Calculated properties

We ran r²SCAN on MgCd3S2Se2 in R3m, #160 and found that its volume per atom is 26.4 Å^3/atom.
We ran r2SCAN+D3(BJ) on SnVS4 in R3m, #160 and found that its volume per atom is 20.0 Å^3/atom.
When Pb3SnO in Pm-3m, #221 is calculated with r²SCAN, the volume per atom is 25.6 Å^3/atom.
When Mg2Zn3Al in R-3m (+1.6% biaxial strain in the (0001) plane) is calculated with HSE, the volume per atom is 17.4 Å^3/atom.